Simulation summary

| crystal | space group | method | remark | result |
|---|---|---|---|---|
| Rh₂HfSn | I4/mmm, No. 139 | r²SCAN | - | interband part of Im ε(ω) at a photon energy of 0.5 eV 36; interband part of Im ε(ω) at a photon energy of 0.75 eV 15; interband part of Im ε(ω) at a photon energy of 1 eV 11; interband part of Im ε(ω) at a photon energy of 1.25 eV 15; interband part of Im ε(ω) at a photon energy of 1.5 eV 18; interband part of Im ε(ω) at a photon energy of 2 eV 21 |
| Cs₃BiF₆ | P2₁/c, No. 14 | r²SCAN | - | density-of-states mass of conduction electrons 5.3 m0; N_c at room temperature 3.1e+20 cm^-3; CB1–CB2 separation 0.00 eV; effective mass of a hole (m*_h) 4.1 m0; hole density-of-states effective mass 7.2 m0; effective density of states in the valence band at room temperature 4.8e+20 cm^-3 |
| GdSn₃ | Pm3̄m, No. 221 | r²SCAN | metallic, and in good metals electrons carry most of the heat | ratio of bulk modulus to shear modulus 3.09; longitudinal speed of sound 3.30 km s⁻¹; transverse wave speed c_T 1.57 km s⁻¹; average sound velocity 1.76 km s⁻¹; Θ_D 177 K; minimal lattice thermal conductivity (k_min) 0.41 W/mK |
| CaZn₂Si₂ | P4/nmm, No. 129 | r²SCAN | - | N(E_F) 0.16 per eV per atom |